{"compound": "ZnAuHf₄C₂", "space_group": "No. 187", "method": "OFR2", "N(E) within ~0.4 eV of EF [states/eV per atom]": 0.588}
{"compound": "MgCdTe2", "space_group": "C2/m", "system": "neutral Mg-on-Cd antisite, 48-atom cell", "method": "HSE", "remark": "doubtful: the average over energy may be far from the value at the Fermi level itself, and can even change the other way", "N(E) within ~0.4 eV of EF [states/eV per atom]": 0.171}
{"compound": "Ta₄Hf₃C₇", "space_group": "No. 8", "method": "r²SCAN", "N(E) within ~0.4 eV of EF [states/eV per atom]": 0.245}
{"compound": "Pt₃SnSSe₇", "space_group": "No. 156", "system": "neutral point defect V_Pt (site 3 of 3), calculated in a cell of 48 atoms", "method": "rVV10", "N(E) within ~0.4 eV of EF [states/eV per atom]": 0.354}
{"compound": "SnZrHf₂Se₈", "space_group": "No. 10", "system": "point defect S_Se (site 2 of 4), 1 out of 16", "method": "optB88-vdW", "N(E) within ~0.4 eV of EF [states/eV per atom]": 0.198}
{"compound": "Zn₆Sr₅", "space_group": "No. 12", "method": "r2SCAN+D3(BJ)-ATM", "N(E) within ~0.4 eV of EF [states/eV per atom]": 0.776}
{"compound": "HfZrCGe", "space_group": "P-6m2", "method": "HSE", "N(E) within ~0.4 eV of EF [states/eV per atom]": 0.308}
{"compound": "Zn₄PdPt₃Ca₂", "space_group": "No. 21", "system": "point defect Al_Zn (site 2 of 3), 1 out of 12", "method": "r²SCAN", "N(E) within ~0.4 eV of EF [states/eV per atom]": 0.296}
{"compound": "ZnMn₃C₂", "space_group": "No. 194", "system": "neutral point defect V_Mn (3-fold site), calculated in a cell of 48 atoms", "method": "HSE", "N(E) within ~0.4 eV of EF [states/eV per atom]": 0.259, "spin polarization P close to the Fermi level [%]": -12.26, "total magnetic moment per cell [μ_B]": 56.94, "maximum spin magnetic moment on a single atom [μ_B]": 2.898}
{"compound": "InZn₂Y₈", "space_group": "No. 12", "method": "r²SCAN", "N(E) within ~0.4 eV of EF [states/eV per atom]": 0.845}
{"compound": "CdCo₄Si₃", "space_group": "No. 146", "method": "r²SCAN", "N(E) within ~0.4 eV of EF [states/eV per atom]": 0.446, "spin polarization P close to the Fermi level [%]": -37.57, "maximum spin magnetic moment on a single atom [μ_B]": 0.706}
{"compound": "PdPt3Cu2Al2", "space_group": "Fmm2", "method": "r²SCAN", "N(E) within ~0.4 eV of EF [states/eV per atom]": 0.230, "GH [GPa]": 77.89, "E_Hill [GPa]": 207.4, "excess enthalpy over a mechanical mixture of Pmmm Pt₂CuAl and Pmmm Pd₂CuAl [meV/atom]": -5.450, "Poisson's ratio (Voigt–Reuss–Hill average)": 0.331, "polycrystalline P-wave velocity [km/s]": 4.834}
{"compound": "Pt₂RhTi₃", "space_group": "No. 123", "method": "LDA", "N(E) within ~0.4 eV of EF [states/eV per atom]": 1.070}
{"compound": "Ta9VMo6", "space_group": "Cm", "system": "far pair", "method": "LDA", "N(E) within ~0.4 eV of EF [states/eV per atom]": 0.921}
{"compound": "SnInAg₅", "space_group": "No. 123", "system": "neutral point defect V_In, calculated in a cell of 28 atoms", "method": "HSE", "remark": "doubtful", "N(E) within ~0.4 eV of EF [states/eV per atom]": 0.325}
{"compound": "PtPS", "space_group": "P213", "system": "Br substituting for S, 1 in 16", "method": "LDA", "N(E) within ~0.4 eV of EF [states/eV per atom]": 0.447}